DFT results

We ran PBEsol+DMFT on MnAl6 (Cmcm) and found that its largest lasting moment of a d shell in the paramagnet is 0.224 μB and its largest instantaneous moment of a d shell is 1.889 μB. When CGaHf2 (11-20) (R-3m) (8.1 Å slab) is calculated with DFT-HSE06, the density of states within about 0.2 eV of the Fermi level is 0.376 states/eV per atom.